revTPSS gives Ba1 Cu2 La2 O6 (space group I4/mmm, No. 139) (in the unit cell of SrLa2Cu2O6) a density of states within about 0.4 eV of the Fermi energy of 0.177 states/eV per atom.
DFT (r2SCAN) predicts that Nb5Si3 (space group P63/mcm) (-3% biaxial strain in the (11-20) plane) (remark: doubtful: the average over energy may be far from the value at the Fermi level itself, and can even change the other way) has a density of states within about 0.4 eV of the Fermi energy of 0.622 states/eV per atom.